Simulation summary

Si–N bond rupture upon NH3 attack on the silicon nitride model compound Si(NH2)3-N(SiH3)2 in aqueous media, 3 further explicit waters, etchant at 1 mol/L, associative path by ωB97M-V/SMD//B3LYP-D4 (remark: this method missed its lab check; ωB97M-V's Si-N barriers are far below those from measured etch rates) -> gas-phase electronic contribution to the activation free energy at 25 °C 71.7 kJ mol⁻¹, ΔΔG‡_solv (continuum model, 25 °C) -38.4 kJ mol⁻¹, ΔZPVE term in ΔG‡ (25 °C) 24.1 kJ mol⁻¹, thermal contribution to the activation enthalpy (excluding zero-point energy) at 25 °C -6.8 kJ mol⁻¹, −TΔS contribution to ΔG‡ at 25 °C 66.9 kJ mol⁻¹
amorphous ZrO2/amorphous Al2O3 heterostructure, Al atom (bonded to 5 O at 1.79 to 2.04 Å; 1.7 Å from the defect's centre; 2.0 Å into the amorphous Al2O3 from the interface) at an O vacancy (charge +2; 0.3 Å into the amorphous Al2O3 from the interface) in a stack by r2SCAN ΔSCF on HSE06 geometries (remark: atoms' shifts narrowly missed their lab check; one small model of the interface; includes a wider rearrangement of the stack; atoms move off their sites; the defect has rebonded away from its first site; the frozen core made Al's shifts 12% off in test molecules; not converged with the cell's size) -> ΔE_B(Al 2p) referenced to the average line position inside the a-Al2O3 layer without the defect 0.46 eV
α-quartz SiO2 (space group P3221), Sn on Si's site, charge -1, spin 1/2, about C1 symmetry, nucleus: O with 1 Si at 1.58 Å and 1 Sn at 1.98 Å, 1.98 Å from the atom with the most spin by hybrid DFT (HSE06) (remark: a lower, rearranged state exists) -> a_iso(¹⁷O) -46.1 MHz, electron–nuclear dipolar coupling constant T for ¹⁷O (A∥ = A_iso + 2T) -6.27 MHz, ¹⁷O quadrupole coupling constant -4.63 MHz, quadrupole asymmetry parameter 0.52, Voronoi atomic spin population ρ 0.040 electrons, l = 0 projected spin population in the atom's PAW sphere 0.005 electrons
gas-phase reaction Hf(OiPr)4 → Hf(OiPr)3 + OiPr by ωB97M(2)//PBE0-D3(BJ) (remark: not checked against measurements) -> bond dissociation enthalpy (BDE) at 298 K 498.7 kJ mol⁻¹
AsCl⁺ + O + 2e⁻ channel in electron ionization of gaseous AsOCl by CCSD(T)//ωB97X-D3(BJ) (remark: not checked against measurements) -> thermodynamic threshold (T = 0 K) 14.19 eV
InGaZnO4 (amorphous, quench rate = 3 K/ps), O atom (bonded to 1 Ga and 2 Zn; to 2 Ga and 2 Zn without the defect; 2.87 Å from the defect) at an O vacancy (charge +2; the missing O was bonded to 1 In, 1 Ga and 1 Zn; nearest metals Ga at 2.2 Å, In at 2.3 Å, Zn at 2.3 Å, Zn at 2.7 Å and Zn at 3.2 Å) by DFT (r2SCAN) (remark: such values missed their lab check; a learned potential made the glass) -> ¹⁷O quadrupolar coupling constant C_Q -4.00 MHz, η (EFG) 0.78
gaseous WF2Cl2⁺, doublet, cation of: dichlorodifluorotungsten by ωB97X-D3(BJ) -> W–F interatomic distance (central atom to ligand) 1.797 Å, W–Cl interatomic distance (central atom to ligand) 2.172 Å, Cl–W–Cl interatomic angle 109 °, smallest ∠(Cl–W–F) 104 °, ∠(Cl–W–F)_max 105 °, F–W–F interatomic angle 129 °
gas-phase dissociative electron attachment e⁻ + AlEt → Al + C2H5⁻ by PBE0-D3(BJ)//ωB97X-D3(BJ) (remark: not checked against measurements) -> thermodynamic threshold (T = 0 K) 3.02 eV
pristine Cu(111), reaction HfCp(NMe2)3 → C11H22HfN3* + H* (by C-H scission; HfCp(NMe2)3 = (cyclopentadienyl)tris(dimethylamido)hafnium) at a full inhibitor layer of benzenethiol (bound by PhSH → C6H5S* + ½ H2; 5.4 per nm²), less one molecule per cell,, 1.48 nm² cell by rev-vdW-DF2//r2SCAN+rVV10 (remark: not checked against measurements; a product has no bond to the surface, and might desorb; a surface atom is drawn up, over an unknown barrier) -> reaction energy from the separated reactants to the adsorbed products 0.95 eV
gaseous SiCpMe⁺, doublet, cation of: (cyclopentadienyl)(methyl)silicon by ωB97X-D3(BJ) -> Hirshfeld charge on Si 0.45 e, Hirshfeld charge on the Cp ligand 0.48 e, total Hirshfeld charge of the methyl group 0.08 e, Si Hirshfeld spin population 0.55, Hirshfeld spin on Cp 0.23, CH3 spin population (Hirshfeld) 0.22
Lu3Ni8Al (space group P6_3/mmc), r2SCAN structure by PBEsol + Boltzmann transport with a constant mean free path (remark: the same calculation in r2SCAN missed its lab check) -> weak-field ordinary Hall coefficient at 295 K with the magnetic field along the a axis -1.27 ×10⁻¹⁰ m³/C, low-field ordinary Hall coeff. (295 K, B ∥ c, n-type negative) 13.8 ×10⁻¹⁰ m³/C, ordinary R_H at 295 K (low-field limit, directional average, negative if electron-like) 3.75 ×10⁻¹⁰ m³/C
(10-14) NiCl2, reaction Ni* + Cl* + C2H6(g) → Ni(C2H5)* + HCl(g) at a top Ni atom (originally bonded to 5 Cl), 1.44 nm² cell by r2SCAN+rVV10 (remark: not checked against measurements; another spin state is close in energy) -> ligand-uptake reaction energy 2.47 eV
amorphous TiO2 with 4.1 OH/nm², reaction O-H* + Ru(EtCp)(NC4H4) → O-Ru(EtCp)* + pyrrole (Ru(EtCp)(NC4H4) = (ethylcyclopentadienyl)(pyrrolyl)ruthenium), 1.46 nm² cell by r2SCAN+rVV10 (remark: this method missed its lab check on barriers; one patch of a glass that a learned potential made) -> activation barrier from the adsorbed state 0.99 eV, E_TS relative to the separated reactants -0.78 eV
TaSi2 (space group P6_222), off-center F on Ta's site by DFT (r2SCAN) (remark: not checked against measurements) -> E_f − E_f,min for F sites, Ta-rich limit bounded by zero native defect formation energy 3.69 eV, E_f − E_f,min for F sites, Si-rich limit bounded by zero native defect formation energy 0.00 eV, formation energy above that of the most favorable F site, for chemical potentials at the middle of their allowed range 0.57 eV
the gas-phase dissociation SiOFBr → SiOBr + F by B2GP-PLYP-D3(BJ)//ωB97X-D3(BJ) (remark: not checked against measurements) -> bond strength (BDE, 0 K) 6.00 eV
otherwise H-covered Si(001)-2×1, reaction SiH3CH3(g) → SiH2CH3* + H* (dissociative adsorption) at neighbouring atoms of two dimers in one row (bare Si and bare Si), 2.36 nm² cell by transition-state theory on r2SCAN+rVV10 (remark: this method missed its lab check on barriers) -> log10(k/s⁻¹) from the adsorbed state at 800 °C 11.9